Simulation summary

Q: What does MACE-MPA-0 (machine-learned potential) give for Ti₂NbN₃ (titanium niobium nitride) (Cmcm, orthorhombic)?
A: The energy of formation is -1.51 eV per atom.

Q: What does revPBE give for NaLaZr₂O₆ (sodium lanthanum zirconium oxide) (Amm2, orthorhombic) (remark: doubtful: it includes the strain energy of another functional's geometry)?
A: The energy of formation is -3.02 eV per atom.

Task: estimate the SevenNet-0 (machine-learned potential) result for Zr₃Si₃N₈ (C2, monoclinic).
Answer: energy of formation -1.14 eV per atom

Task: estimate the rev-vdW-DF2 result for Ge2SiC (P-6m2).
Answer: energy of formation 1.29 eV per atom

Q: What does r2SCAN give for AlBiGaScO₆ (R3, rhombohedral)?
A: The energy of formation is -2.54 eV per atom.

Task: estimate the PET-MAD-S 1.6 (machine-learned potential) result for Sb₂AlP₂As (P3m1, trigonal).
Answer: energy of formation -0.05 eV per atom

Task: estimate the PBE result for Dy₅Ni₂In₄ intermetallic (Pbam, orthorhombic).
Answer: energy of formation -0.54 eV per atom

Task: estimate the LDA result for La2Nb2O9 (C2/m) (remark: doubtful: it includes the strain energy of another functional's geometry).
Answer: energy of formation -3.12 eV per atom

Q: What does SevenNet-l3i5 (machine-learned potential) give for ordered Mg₀.₅Zn₀.₅O (Cmmm, orthorhombic)?
A: The energy of formation is -2.01 eV per atom.

Q: What does PBE+D3(BJ) give for TiZr₂S₃Se₃ (P3m1, trigonal)?
A: The energy of formation is -1.42 eV per atom.

Task: estimate the LDA result for MgGeO₂ (P4mm, tetragonal) (remark: doubtful: it includes the strain energy of another functional's geometry).
Answer: energy of formation -1.90 eV per atom

In the lab, Ta2O5 (phase not stated) shows a formation enthalpy of -2091.6 kJ/mol (298 K).
Q: What does SCAN give for tantalum pentoxide (I4/mmm, tetragonal) (remark: doubtful: it includes the strain energy of another functional's geometry)?
A: The energy of formation is -2.92 eV per atom.

Q: What does PET-OMat-S (machine-learned potential) give for Cd₂Cs₂Cl₃I₃ (P-4m2, tetragonal)?
A: The energy of formation is -1.32 eV per atom.

Task: estimate the PET-MAD-S 1.6 (machine-learned potential) result for SrMgSe₂ (strontium magnesium selenide) (R-3m, rhombohedral).
Answer: energy of formation -1.89 eV per atom

Task: estimate the r2SCAN result for Cu₂KBN₂ (I4/mmm, tetragonal).
Answer: energy of formation -0.04 eV per atom

Q: What does MACE-MPA-0 (machine-learned potential) give for MgReSbBi (I4/mmm, tetragonal)?
A: The energy of formation is 0.37 eV per atom.

Q: What does PET-OMat-S (machine-learned potential) give for VMoC₂ (vanadium molybdenum carbide) (R-3m, rhombohedral)?
A: The energy of formation is -0.20 eV per atom.

Q: What does r2SCAN give for Hf4TiS2Se8 (P3m1) (remark: doubtful: it includes the strain energy of another functional's geometry)?
A: The energy of formation is -1.55 eV per atom.

Q: What does SevenNet-l3i5 (machine-learned potential) give for NbZrCaBaO₆ (F-43m, cubic)?
A: The energy of formation is -2.90 eV per atom.

Q: What does rev-vdW-DF2 give for AlB₂N₃ (P3m1, trigonal)?
A: The energy of formation is -0.76 eV per atom.

As measured, In2Se3 (phase not stated) has a formation enthalpy of -345.6 kJ/mol (298 K).
Task: estimate the r²SCAN+rVV10 result for beta-In2Se3 (R-3m) (remark: doubtful: it includes the strain energy of another functional's geometry).
Answer: energy of formation -0.65 eV per atom

Task: estimate the PBE+U result for CdCoTa₂O₇ (cadmium cobalt tantalum oxide) (Ima2, orthorhombic).
Answer: energy of formation -2.59 eV per atom

Q: What does PBE+U give for Gd₂ErFeSi₃ (gadolinium erbium iron silicide) (Cmcm, orthorhombic)?
A: The energy of formation is -0.65 eV per atom.

Task: estimate the BLYP result for MgNiCr₄O₈ (magnesium nickel chromium oxide) (F-43m, cubic) (remark: doubtful: it includes the strain energy of another functional's geometry).
Answer: energy of formation -1.99 eV per atom

Q: What does r²SCAN+rVV10 give for CoIrSi₂ (cobalt iridium silicide) (P2₁, monoclinic) (remark: doubtful: it includes the strain energy of another functional's geometry)?
A: The energy of formation is -0.53 eV per atom.

Task: estimate the PBE result for VMnB₄ (vanadium manganese boride) (Pmmm, orthorhombic).
Answer: energy of formation -0.50 eV per atom

Task: estimate the rSCAN result for NiRh2Sn (Fm-3m).
Answer: energy of formation -0.26 eV per atom

Q: What does PET-OMAD-S (machine-learned potential) give for AlSc₄InN₆ (aluminum scandium indium nitride) (C2/m, monoclinic)?
A: The energy of formation is -1.52 eV per atom.

Task: estimate the LDA result for InGa5As5Sb (P3m1).
Answer: energy of formation -0.22 eV per atom

Q: What does PBE give for cubic spinel In₅AgS₈ (F-43m, cubic) (remark: doubtful: it includes the strain energy of another functional's geometry)?
A: The energy of formation is -0.52 eV per atom.

Q: What does LDA give for ordered Si₀.₅Ge₀.₅ (P6₃/mmc, hexagonal)?
A: The energy of formation is 0.35 eV per atom.

Task: estimate the MACE-MPA-0 (machine-learned potential) result for Ti2PtNiSn2 (R3m).
Answer: energy of formation -0.67 eV per atom